Calculated properties

We ran MS0 on the (100) CsHg₂GaSe₄ surface (I222) (film 13.3 angstroms in thickness) (remark: doubtful: it includes the strain energy of another functional's geometry) and found that its surface energy γ is 0.27 J/m².
When the (10-10) surface of ZrPdSi (P-62m) (17.1 Å film) is calculated with DFT-PBEsol, the calculated E_gap is 0.00 eV.
We ran DFT-PBEsol on the (112̄0) Hf₄ZnInC₂ surface (P6̄m2) (film 6.5 angstroms in thickness) and found that its D(E) averaged from about 0.2 eV below to about 0.2 eV above EF is 0.653 states/eV per atom.
We ran DFT (LDA) on Al substituting for C (next to 2 Ge and 2 Sn) in SnGe5C2 (Cm) (1 in 8) and found that its D(E) averaged from about 0.4 eV below to about 0.4 eV above EF is 0.148 states/eV per atom.